Computed values

V_O + F near the interface of a-SiO2 on a-InGaZnO4 (model 2), 3.4 Å into the a-InGaZnO4 from interface 2 by HSE06 (remark: one site in one model; shallow levels aren't counted) => only stable charge state within the gap of amorphous InGaZnO4 1 e
oxygen vacancy near the a-Al2O3/a-InGaZnO4 interface, a-Al2O3 side, 4.3 Å from interface 1, site with 4 Al nearest neighbors by HSE06 (remark: one site in one model; shallow levels aren't counted; includes a wider rearrangement of the stack; a lower structure may be missing) => only stable charge state within the gap of amorphous InGaZnO4 2 e